{"formula": "hydroxylated m-HfO₂(1̄11) slab with 2.3 singly coordinated and 2.3 bridge-bonded OH groups per nm² of surface", "case": "surface Hf atom (bonded to 6 O, and to Br of the adsorbate; 1.5 Å below the adsorbate-free surface's top heavy atom) beside the adsorbed product of the step O-HfBr3* + H2O → O-HfBr2(OH)* + HBr (earlier: HfBr4 binds at O-H and loses Br as HBr), θ = 0.76 nm⁻²", "xc": "HSE06 ΔSCF on r2SCAN+rVV10 geometries", "remark": "its lab check passed, but had no case like this; its calibration, in a metal, may not carry over; the product may have lower forms; less sure for a transition metal in a compound", "core-level Hf 4f7/2 binding energy (from the vacuum level of the adsorbate-free surface, calibrated to one measured line) [eV]": 21.86}